DFT results

Calculations on Ga2BP3 (space group P3m1) (-1.2% uniaxial strain along [0001]) with PET-OMat-S (machine-learned potential) yield a cell volume per atom of 18 A^3/atom.